Computed values

gaseous FeF2, name: iron difluoride / ωB97M-V without VV10//ωB97X-D3(BJ) / dipole moment μ: 0.00 D
gaseous SiH2Et, name: ethyldihydridosilicon / ωB97M-V without VV10//ωB97X-D3(BJ) / dipole moment μ: 0.99 D
gaseous GaCl3(NHMe2) / PBE0-D3(BJ) / molecular dipole moment: 6.51 D / HOMO energy level: -8.54 eV / computed frontier orbital energy gap: 7.73 eV / vibrational zero-point energy: 263.7 kJ/mol / S°(298 K): 432 J/(mol K) / harmonic ν̃ of the most intense IR band: 416 cm⁻¹
gaseous Al(NEtMe)2, name: bis(ethylmethylamido)aluminium / ωB97M-V without VV10//ωB97X-D3(BJ) / dipole moment μ: 0.49 D
two-atom system of uncharged Cl and Se in free space, lowest electronic state found, positive when Se carries the partial positive charge / scalar-relativistic r2SCAN / electric dipole moment μ(r = 1.8 Å): -0.45 D / electric dipole moment μ(r = 2 Å): 0.18 D
gaseous SiH2(NHtBu)2, name: bis(tert-butylamino)silane (BTBAS) / ωB97M-V without VV10//ωB97X-D3(BJ) / dipole moment μ: 1.25 D
gaseous LaCp2H / PBE0-D3(BJ) / molecular dipole moment: 3.93 D / HOMO energy level: -6.04 eV / computed frontier orbital energy gap: 4.69 eV / vibrational zero-point energy: 450.0 kJ/mol / S°(298 K): 435 J/(mol K) / harmonic ν̃ of the most intense IR band: 1306 cm⁻¹
gaseous NbF2Cl3, name: trichlorodifluoroniobium / ωB97M-V without VV10//ωB97X-D3(BJ) / dipole moment μ: 0.01 D
gaseous hmds, name: bis(trimethylsilyl)aminyl radical / ωB97M-V without VV10//ωB97X-D3(BJ) / dipole moment μ: 1.04 D
gaseous CHCCHCHCCH / PBE0-D3(BJ) / molecular dipole moment: 0.00 D / HOMO energy level: -6.90 eV / computed HOMO-LUMO gap (E_LUMO − E_HOMO): 5.08 eV / E_ZPE: 186.1 kJ/mol / S°(298 K): 316 J/(mol K)
gaseous MoO2(CH3)Cl / ωB97X-D3(BJ) / μ: 2.48 D
two-atom system of uncharged Be and Ni in free space, lowest electronic state found, positive when Ni carries the partial positive charge / scalar-relativistic r2SCAN / electric dipole moment μ(r = 0.8 Å): -2.42 D / electric dipole moment μ(r = 0.9 Å): -0.99 D / electric dipole moment μ(r = 1 Å): -0.17 D / electric dipole moment μ(r = 1.1 Å): 0.29 D / electric dipole moment μ(r = 1.2 Å): 0.53 D / electric dipole moment μ(r = 1.3 Å): 0.67 D
gaseous Ge(NH2)(NMe2)3 / PBE0-D3(BJ) / molecular dipole moment: 0.56 D / HOMO energy level: -5.75 eV / computed frontier orbital energy gap: 5.45 eV / vibrational zero-point energy: 717.5 kJ/mol / S°(298 K): 534 J/(mol K) / harmonic ν̃ of the most intense IR band: 2958 cm⁻¹
gaseous Sn(HCOO)Cl3 / ωB97X-D3(BJ) / μ: 2.78 D
gaseous Al(O2CH)2, name: bis(formato)aluminium / ωB97M-V without VV10//ωB97X-D3(BJ) / dipole moment μ: 1.35 D
gaseous HfCp2Me2, name: bis(cyclopentadienyl)dimethylhafnium / ωB97M-V without VV10//ωB97X-D3(BJ) / dipole moment μ: 2.12 D